Within PBEsol, cubic V6PtGa [Pm-3, No. 200] is found to have a density of electronic states g(E) within roughly 0.4 eV on either side of the Fermi level of 1.229 states/eV per atom. A neutral P antisite on the Ru site in tetragonal SrRu2SiP [I4mm, No. 107] (25-atom cell) was studied in HSE06, where its density of electronic states g(E) within roughly 0.4 eV on either side of the Fermi level equals 0.298 states/eV per atom. Within PBEsol, Tl substituting for In (site 2 of 2) in Zr3In [P63/mmc] (1 in 8) is found to have a density of electronic states g(E) within roughly 0.4 eV on either side of the Fermi level of 0.929 states/eV per atom. Within HSE06, a neutral H interstitial in tetragonal La2Ir4ZnGe3 [P-4m2, No. 115] (30-atom cell) is found to have a density of electronic states g(E) within roughly 0.4 eV on either side of the Fermi level of 0.416 states/eV per atom. Within r2SCAN, hexagonal BaNi2Al9 [P6/mmm, No. 191] is found to have a density of electronic states g(E) within roughly 0.4 eV on either side of the Fermi level of 0.324 states/eV per atom. Within HSE06, a neutral Ru antisite on the Sc site (site 1 of 2) in tetragonal Sc2Ru4GaAl [P4/mmm, No. 123] (32-atom cell) is found to have a density of electronic states g(E) within roughly 0.4 eV on either side of the Fermi level of 0.769 states/eV per atom. As substituting for N in Sr2RhAuN [P4/mmm] (1 in 6) was studied in r2SCAN+SOC, where its density of electronic states g(E) within roughly 0.4 eV on either side of the Fermi level equals 0.377 states/eV per atom. Within vdW-DF2, a Cu substitutional on Cr in tetragonal Nb6MoCr [I4/mmm, No. 139] (1 in 4) is found to have a density of electronic states g(E) within roughly 0.4 eV on either side of the Fermi level of 1.057 states/eV per atom. Within PBEsol, a Co substitutional on Ni in orthorhombic Sr2NiSi3 [Pmm2, No. 25] (1 in 4) is found to have a density of electronic states g(E) within roughly 0.4 eV on either side of the Fermi level of 0.460 states/eV per atom. Within r2SCAN, a Sb substitutional on Mo (site 1 of 3) in trigonal Mo3SnS7Te [P3m1, No. 156] (8.33% Sb) is found to have a density of electronic states g(E) within roughly 0.4 eV on either side of the Fermi level of 0.128 states/eV per atom. Within r2SCAN, tetragonal Y3RuAu2 [P4/mmm, No. 123] is found to have a density of electronic states g(E) within roughly 0.4 eV on either side of the Fermi level of 0.551 states/eV per atom. Within HSE06, a neutral S vacancy (next to 1 S and 1 V) in VSnS4 [P21/c] (24-atom cell) is found to have a density of electronic states g(E) within roughly 0.4 eV on either side of the Fermi level of 0.236 states/eV per atom, a spin polarization ratio near the Fermi energy of 30.19 %, a net spin magnetisation per cell of 5.781 Bohr magnetons and a largest atomic spin magnetic moment of 1.758 Bohr magnetons.